First-principles data

According to LDA on r2SCAN+rVV10 geometries, a free-standing (001) slab of polar orthorhombic (Pca21) ZrO$_2$ with 4 cation layers (polar c axis, 2 O replaced by 2 F apiece on each surface per 27 Å² cell, faces labeled by the as-cut polarization) (remark: not checked against measurements) has a parent-crystal ΔE vs. bulk monoclinic (P21/c) of 40.1 meV per cation.
At the LDA on r2SCAN+rVV10 geometries level, a free-standing (111) film of 2 cation layers cut from non-polar orthorhombic (Pbcn) Hf0.5Zr0.5O2 (indexed on a 4.9 × 5.7 × 5.2 Å cell, Hf and Zr in alternate planes, bare) (remark: not checked against measurements) shows a parent-crystal ΔE vs. bulk monoclinic (P21/c) of 194.4 meV per cation.
At the PBEsol on r2SCAN+rVV10 geometries level, a free-standing (101) slab of polar orthorhombic (Pca21) HfO$_2$ with 5 cation layers (polar along c, both faces bare) (remark: not checked against measurements) shows a parent-crystal ΔE vs. bulk monoclinic (P21/c) of 60.0 meV per cation.